Computed values

transition-state theory on optB88-vdW//r²SCAN+rVV10 run on bare CoSi2(111), ending in a Si-Co-Si trilayer, HfCl4 adsorbed on a full inhibitor layer of butanethiol (bound by BuSH → C4H9S* + H*; 3.6 per nm²), less one molecule per cell,, 1.10 nm² cell, gas at 10 Pa (remark: not checked against measurements; with estimated vibrations) finished: log10 of the equilibrium fractional coverage of the molecular (non-dissociated) precursor state at 250 °C, ignoring its reactions = -5.5
transition-state theory on HSE06-D3(BJ)//r²SCAN+rVV10 run on amorphous HfO2 with 6.7 OH per nm², HfCl4 adsorbed on a full inhibitor layer of 1,2,4-triazole (bound by triazole + OH* → C2H2N3* + H2O; 4.2 per nm²), less one molecule per cell,, 1.19 nm² cell, gas at 10 Pa (remark: not checked against measurements; one patch of a glass that a learned potential made; the adsorbed precursor has a lower state, perhaps behind a barrier; with estimated vibrations) finished: log10 of the equilibrium fractional coverage of the molecular (non-dissociated) precursor state at 250 °C, ignoring its reactions = 0.0
transition-state theory on r²SCAN+rVV10 run on bare Ru(0001), bis(cyclopentadienyl)cobalt adsorbed on a full inhibitor layer of acetic acid (bound by AcOH → C2H3O2* + ½ H2; 7.6 per nm²), less one molecule per cell,, 1.57 nm² cell, gas at 10 Pa (remark: not checked against measurements; with estimated vibrations) finished: log10 of the equilibrium fractional coverage of the molecular (non-dissociated) precursor state at 250 °C, ignoring its reactions = -9.0
transition-state theory on HSE06-D3(BJ)//r²SCAN+rVV10 run on a-SiO2 with an OH site density of 4.1 sites/nm², (tert-butylimido)tris(dimethylamido)tantalum adsorbed on a full inhibitor layer of (dimethylamino)trimethylsilane (bound by SiMe3(NMe2) + H* → SiC3H9* + C2H7N; 2.8 per nm²), 1.45 nm² slab cell, gas phase at 10 Pa (remark: not checked against measurements; one patch of a glass that a learned potential made; the slab has a lower form; with estimated vibrations) finished: log10 of the equilibrium fractional coverage of the molecular (non-dissociated) precursor state at 250 °C, ignoring its reactions = -9.4
transition-state theory on r²SCAN+rVV10 run on clean distorted cubic-phase TaN(100), MoCl5 adsorbed on a full inhibitor layer of bis(dimethylamino)dimethylsilane (bound by SiMe2(NMe2)2 → SiC4H12N* + C2H6N*; 1.3 per nm²), 1.54 nm² slab cell, gas phase at 10 Pa (remark: not checked against measurements; its electronic state is in doubt; the ideal slab's distortion is peculiar to this cell; with estimated vibrations) finished: log10 of the equilibrium fractional coverage of the molecular (non-dissociated) precursor state at 400 °C, ignoring its reactions = 0.0
transition-state theory on optB88-vdW//r²SCAN+rVV10 run on clean TiN(100) surface, MoO2Cl2 adsorbed on a full inhibitor layer of p-toluidine (bound by toluidine → C7H8N* + ½ H2; 5.6 per nm²), less one molecule per cell,, 1.78 nm² slab cell, gas phase at 10 Pa (remark: not checked against measurements; it binds more strongly between the inhibitors; with estimated vibrations) finished: log10 of the equilibrium fractional coverage of the molecular (non-dissociated) precursor state at 400 °C, ignoring its reactions = -8.5
transition-state theory on optB88-vdW//r²SCAN+rVV10 run on W (110), bare, TaCl5 adsorbed on a full inhibitor layer of butanethiol (bound by BuSH → C4H9S* + ½ H2; 6.1 per nm²), less one molecule per cell,, 1.48 nm² slab cell, gas phase at 10 Pa (remark: not checked against measurements; it binds more strongly between the inhibitors; rates may be too high at low temperature; the adsorbed precursor is ionized, so this holds only at about one per cell; the reference layer relaxed to a lower form; with estimated vibrations) finished: log10 of the equilibrium fractional coverage of the molecular (non-dissociated) precursor state at 400 °C, ignoring its reactions = -5.3
transition-state theory on r²SCAN+rVV10 run on amorphous TiO2 with 4.1 OH per nm², Mo(C6H6)2 adsorbed, 1.46 nm² cell, gas at 10 Pa (remark: not checked against measurements; a structure isn't fully relaxed; an electron probably moves on adsorption; one patch of a glass that a learned potential made; the adsorbed molecule is an ion) finished: log10 of the equilibrium fractional coverage of the molecular (non-dissociated) precursor state at 250 °C, ignoring its reactions = -1.2
transition-state theory on optB88-vdW//r²SCAN+rVV10 run on Cu (111), bare, HfCl4 adsorbed on a full inhibitor layer of benzoic acid (bound by PhCOOH → C7H5O2* + ½ H2; 5.4 per nm²), 1.48 nm² slab cell, gas phase at 10 Pa (remark: not checked against measurements; with estimated vibrations) finished: log10 of the equilibrium fractional coverage of the molecular (non-dissociated) precursor state at 250 °C, ignoring its reactions = -8.6
transition-state theory on rev-vdW-DF2//r²SCAN+rVV10 run on amorphous MoO3 with 4.1 OH per nm² (a model of molybdenum's native oxide), carrying the product of Ru(dmbd)(CO)3 → Ru(dmbd)(CO)2* + CO, H2 adsorbed, 1.46 nm² slab cell, gas phase at 10 Pa (remark: not checked against measurements; one patch of a glass that a learned potential made; the precursor's own reaction is doubtful) finished: log10 of the equilibrium fractional coverage of the molecular (non-dissociated) precursor state at 250 °C, ignoring its reactions = -12.4
transition-state theory on r²SCAN+rVV10 run on a-Si3N4 surface bearing 4.3 NH2 groups and 4.3 NH groups per nm², tris(acetylacetonato)rhodium adsorbed, 2.33 nm² slab cell, gas phase at 10 Pa (remark: not checked against measurements; one patch of a glass that a learned potential made; the slab has a lower form) finished: log10 of the equilibrium fractional coverage of the molecular (non-dissociated) precursor state at 250 °C, ignoring its reactions = -5.7
transition-state theory on r²SCAN+rVV10 run on amorphous Ta2O5 with 4.7 OH per nm², carrying the product of O-H* + Ru(acac)3 → O-Ru(acac)2* + Hacac, H2 adsorbed, 1.27 nm² slab cell, gas phase at 10 Pa (remark: not checked against measurements; a structure isn't fully relaxed; one patch of a glass that a learned potential made; the slab has a lower form) finished: log10 of the equilibrium fractional coverage of the molecular (non-dissociated) precursor state at 250 °C, ignoring its reactions = -4.0